First-principles data

r2SCAN+rVV10 predicts that the In2SrAs2(10-10) surface (P6_3/mmc) has a surface energy of 0.8 J/m².
r²SCAN predicts that the (101) surface of Sc2FeIr5B2 (P4/mbm) has a surface energy of 2.6 J/m².
r²SCAN predicts that the Ru4MnHf5(105) surface (P4/mmm) has a surface energy of 2.3 J/m².
r²SCAN gives the NbTiBi2NdO9(100) surface (P2_1) a surface energy of 0.9 J/m².
r2SCAN+rVV10 gives the (001) surface of MgTi3N4 (I4/mmm) a surface energy of 1.7 J/m².
GGA-PBEsol predicts that the NiMgHo(11-21) surface (P-62m) (NM calculation) has a surface energy of 1.2 J/m².
r2SCAN+rVV10 predicts that the Zr3N2(10-14) surface (R-3c) has a surface energy of 2.5 J/m².
r2SCAN+rVV10 predicts that the TmSb15Br48(110) surface (Cm) has a surface energy of 0.2 J/m².